Computed values

* Ga3Al2N2P3 (Cm, #8), (010) face, 3.6 Å thick: HISS electron affinity (EA) 3.1 eV
* barium hexafluoroplumbate(IV) (R-3, #148), (11-20) face, 3.7 Å thick: PBEsol+D3(BJ) electron affinity (EA) 5.3 eV
* LaHCl2 (R3m, #160), freestanding sheet, 1 monolayer: optB88-vdW electron affinity (EA) 3.6 eV
* titanium(II) bromide, freestanding sheet: HISS electron affinity (EA) 4.2 eV
* InGa2Te2Se (Cm, #8), freestanding sheet, 1 monolayer: PBEsol+D3 electron affinity (EA) 3.8 eV
* Cd2SnGeAs4 (I-4, #82), (100) face, 15.1 Å thick: r²SCAN electron affinity (EA) 4.1 eV
* InAl4As3Sb2 (C2, #5), (100) face, 18.8 Å thick: r²SCAN (remark: doubtful: this method may have relaxed the cell to another structure than the given one) electron affinity (EA) 4.5 eV
* UBi2O6 (P-3m1, #164), (11-20) face, 5.8 Å thick: r²SCAN electron affinity (EA) 3.9 eV
* ordered In0.75Ga0.25Se (Cm, #8), freestanding sheet, 1 monolayer: rVV10 (remark: doubtful) electron affinity (EA) 4.7 eV
* HgIn2PbCl4 (C2/m, #12), (010) face, 10.8 Å thick: GGA-PBEsol electron affinity (EA) 3.6 eV
* magnesium diiodide (R-3m, #166), freestanding sheet, 3-layer stack: HSE06+D3 electron affinity (EA) 2.5 eV
* ordered BaS0.25Se0.75 (R-3m, #166), (11-20) face, 9.2 Å thick: r²SCAN electron affinity (EA) 1.7 eV